{"compound": "cyclo[C(O)CCH2CHCHCHCHCH]* + O* → cyclo[C(O)CCH2CHCHCCHCH]* + OH* on Rh(100)", "method": "rev-vdW-DF2", "remark": "not checked against measurements", "energy of reaction with all species adsorbed separately [eV]": -0.21}
{"compound": "a-SiO2 surface with an areal OH density of 4.1 × 10¹⁴ cm⁻²", "system": "reaction O-H* + O-SnMe3* → (O)2SnMe2* + CH4 (later ligand exchange; following O-H* + SnMe4 → O-SnMe3* + CH4; the grafted Sn is bonded to one O of the surface), 1.45 nm² cell", "method": "HSE06-D3(BJ)//r²SCAN+rVV10 with a CCSD(T) cluster correction", "remark": "not checked against measurements; may be largely strain; one patch of a glass that a learned potential made", "energy of reaction including desorption of the gaseous product [eV]": -0.26, "reaction energy with the products still adsorbed [eV]": -0.49, "desorption energy E_des of the gaseous product [eV]": 0.23}
{"compound": "formation of adsorbed 1,3-cyclohexadiene and H* from cyclo[CH2CH2CH2CHCHCH]* on Ir(100)", "system": "chd: 1,3-cyclohexadiene", "method": "r²SCAN+rVV10//rev-vdW-DF2", "remark": "not checked against measurements", "energy of reaction with all species adsorbed separately [eV]": -0.66}